Calculated properties

attack of H2O2 on the oxidized germanium nitride surface model GeF3-NHGe(OH)3 in water that cleaves Ge–N and leaves O–O intact, 3 further explicit waters, etchant at 1 mol/L, associative path by ωB97M-V/SMD//B3LYP-D4 (remark: this method missed its lab check; no saddle was found, so a constrained structure stands in for it) => Gibbs free energy of TS6 (Ge-N bond cleavage) relative to the separated reactants at 25 °C 3.5 kJ mol⁻¹